At the r²SCAN level, SiH3Br (Cmc21) (under an applied pressure of 2 GPa) shows a calculated min. direct gap of 5.198 eV. According to r²SCAN+D3(BJ), F (P63/m) (under an applied pressure of 2 GPa) has an atomic volume of 13 Å³ per atom. According to r²SCAN, Al3PSb2 (Imm2) has a min. optical phonon freq. at Γ (imag. as negative) of 71.84 cm⁻¹, an average lattice thermal conductivity at 300 K of 38.64 W/m·K and a lattice thermal conductivity (κxx + κyy + κzz)/3 at 300 K with one isotope per element of 39.70 W/m·K. According to LDA, epsilon-FeSi-type NiSi (under biaxial strain of -3% in the (001) plane) has a min. optical phonon freq. at Γ (imag. as negative) of 86.55 cm⁻¹. According to TM, In2S3 (R-3m) has a calculated bandgap energy of 0.8 eV. Measurements on In2S3 (β, I41/amd) find a band gap of 2.0 eV (direct). At the PET-OMat-S (machine-learned potential) level, Hf3Ta5V4 (I4mm) shows a vt (polycrystal) of 1.617 km s⁻¹ and a Debye temperature (elastic) of 208.7 K. According to MS-PBEl, YPtAuAg (I-4m2) (+1% strain applied along the [001] axis) has an atomic volume of 19 Å³ per atom. At the LDA level, LaAg3Au (Imm2) shows a D(E) averaged from about 0.4 eV below to about 0.4 eV above EF of 0.430 states/eV per atom. According to PBEsol, MgHfGeO5 (Cmc21) has an atomic volume of 12 Å³ per atom. According to PET-OMAD-S (machine-learned potential), NbVB4 (Pmmm) (1/1 superlattice) has an atomic volume of 8 Å³ per atom. At the PBEsol level, CsRb2As (Fm-3m) shows an average electron effective mass of 0.13 mₑ. At the HSEsol level, KIF2 (P63/mmc) shows an atomic volume of 25 Å³ per atom. At the TASK level, Y3CuSnS7 (P63) (under biaxial strain of +3% in the (0001) plane) shows a calculated min. direct gap of 2.434 eV. According to AK13, Li2Be2PBi (P4mm) (remark: doubtful) has an average electron effective mass of 0.44 mₑ. At the LDA level, RbLiZrF6 (P312) shows an atomic volume of 16 Å³ per atom. According to r²SCAN, CsLi2Cl2I (P21/m) has a min. optical phonon freq. at Γ (imag. as negative) of 27.57 cm⁻¹, a one-third of the trace of the high-frequency dielectric tensor of 2.569 and a mean long-wavelength refractive index of 1.603.